{"compound": "In-Ga-Zn oxide (amorphous, 2:1:2 metal atomic ratio)", "system": "O atom (bonded to 2 In and 1 Zn; 3.34 Å from the defect) at interstitial H (charge +1; as a hydroxyl; nearest metals In at 2.6 Å, Zn at 2.7 Å, In at 2.7 Å, In at 2.7 Å and In at 2.8 Å)", "method": "LAK on r²SCAN geometries", "remark": "such values missed their lab check; a learned potential made the glass", "quadrupole coupling C_Q of ¹⁷O [MHz]": 3.85}
{"compound": "amorphous InGaZnO4 (cooled at 3 K/ps)", "system": "O atom (bonded to 2 Ga and 1 Zn; 2.76 Å from the defect) at an O vacancy holding one H (charge +1; as H on metal; the missing O was bonded to 2 In and 1 Ga; nearest metals Ga at 1.8 Å, In at 2.0 Å, In at 2.4 Å, Zn at 3.2 Å and Zn at 3.3 Å)", "method": "DFT-r2SCAN", "remark": "such values missed their lab check; a learned potential made the glass", "quadrupole coupling C_Q of ¹⁷O [MHz]": 5.11, "field-gradient asymmetry η": 0.14}
{"compound": "In-Ga-Zn oxide (amorphous, 1:1:2 metal atomic ratio)", "system": "O atom (bonded to 4 Zn at 1.95 to 2.07 Å), pristine, quenched model 6", "method": "HSE06 on r²SCAN geometries", "remark": "such values missed their lab check; a learned potential made the glass", "quadrupole coupling C_Q of ¹⁷O [MHz]": -2.71}
{"compound": "In-Ga-Zn oxide (amorphous, 2:1:1 metal atomic ratio)", "system": "O atom (bonded to 1 In, 1 Ga and 2 Zn; 3.81 Å from the defect) at an O vacancy holding two H (charge +2; as one H on metal and a hydroxyl; the missing O was bonded to 1 In, 1 Ga and 1 Zn; nearest metals Ga at 1.8 Å, Zn at 2.1 Å, In at 2.1 Å, Ga at 3.0 Å and Zn at 3.6 Å)", "method": "HSE06 on r²SCAN geometries", "remark": "such values missed their lab check; a learned potential made the glass; includes a lasting rearrangement of the glass", "quadrupole coupling C_Q of ¹⁷O [MHz]": 3.18}
{"compound": "In-Ga-Zn oxide (amorphous, 10:1:1 metal atomic ratio)", "system": "O atom (bonded to 2 In and 1 Zn; 3.17 Å from the defect) at interstitial H (charge -1; as H on metal; nearest metals In at 1.8 Å, In at 2.1 Å, Ga at 2.9 Å, In at 3.6 Å and In at 3.7 Å)", "method": "HSE06 on r²SCAN geometries", "remark": "such values missed their lab check; a learned potential made the glass; usually not the lowest form at this charge", "quadrupole coupling C_Q of ¹⁷O [MHz]": 4.62}
{"compound": "In-Ga-Zn oxide (amorphous, 1:1:4 metal atomic ratio)", "system": "O atom (bonded to 4 Zn; to 3 Zn without the defect; 3.00 Å from the defect) at interstitial H (charge -1; as H on metal; nearest metals Ga at 1.5 Å, In at 2.3 Å, Zn at 2.5 Å, Zn at 2.5 Å and Zn at 3.1 Å)", "method": "DFT-r2SCAN", "remark": "such values missed their lab check; a learned potential made the glass; usually not the lowest form at this charge; includes a lasting rearrangement of the glass", "quadrupole coupling C_Q of ¹⁷O [MHz]": 1.85, "field-gradient asymmetry η": 0.71}
{"compound": "In-Zn-O in the amorphous phase (In:Zn at. ratio 1:2)", "system": "O atom (bonded to 3 In and 1 Zn; 2.42 Å from the defect) at an O vacancy (charge 0; the missing O was bonded to 2 In and 2 Zn; nearest metals In at 1.5 Å, Zn at 1.9 Å, In at 2.6 Å, Zn at 3.0 Å and Zn at 3.0 Å)", "method": "HSE06 on r²SCAN geometries", "remark": "such values missed their lab check; a learned potential made the glass; the sign means little, as η is near 1", "quadrupole coupling C_Q of ¹⁷O [MHz]": 2.65}
{"compound": "In-Zn-O in the amorphous phase (In:Zn at. ratio 5:1)", "system": "O atom (bonded to 3 In at 2.07 to 2.22 Å), pristine, quenched model 2", "method": "DFT-r2SCAN", "remark": "such values missed their lab check; a learned potential made the glass", "quadrupole coupling C_Q of ¹⁷O [MHz]": 4.18, "field-gradient asymmetry η": 0.20}